Calculated properties

| crystal | symmetry | system | theory | remark | result |
|---|---|---|---|---|---|
| (0001)-oriented α-Al2O3 with its surface hydroxylated to 15.3 bridging OH per nm² | - | V atom (in C6H14O3V; bonded to 3 O, and to O of the surface) of the adsorbed product of the step O-H* + VO(OiPr)3 → O-VO(OiPr)2* + iPrOH, 0.73 nm⁻² coverage | r2SCAN on r2SCAN+rVV10 geometries | the product may have lower forms | ground-state QTAIM charge of V 2.20 e |
| lone V atom on a free-standing 1H-MoS2 sheet, one layer thick, with Nb substituting for one Mo | - | at its adsorption site | r2SCAN+rVV10 | - | atoms-in-molecules (AIM) charge on V 1.07 e; local magnetic moment on the V atom from Hirshfeld partitioning 3.14 μB; total spin magnetic moment 4 μB; shortest V–S distance d_min 2.35 Å; shortest V–Nb distance d_min 2.97 Å |
| tungsten hemicarbide (W2C) | P-31m, No. 162 | vanadium substituting for W | r2SCAN | - | partial charge on vanadium from Bader analysis 1.22 e; atomic magnetic moment of vanadium 0 μB; Ω_rel -2.3 Å^3; closest V-C contact 2.05 Å |